Calculated properties

1. SrScO₂ (strontium scandium oxide) [P4/mmm, tetragonal]: r2SCAN meta-GGA volume per atom 15.3 Å3/atom
2. Ta₂Os₆C (tantalum osmium carbide) [Fm-3m, cubic]: r2SCAN meta-GGA enthalpy of formation -0.20 eV atom⁻¹
3. BaMn2Sb2 [I4/mmm], (001) surface: r2SCAN meta-GGA surface energy γ 0.49 J m⁻²
4. Li₃Te₂ (lithium telluride) [P-3m1, trigonal]: r2SCAN meta-GGA crystal density 3.79 g/cm³, energy relative to the most stable decomposition products 21 meV/atom, cohesive energy per atom 2.91 eV atom⁻¹, DOS at the Fermi level 0.06 per eV per atom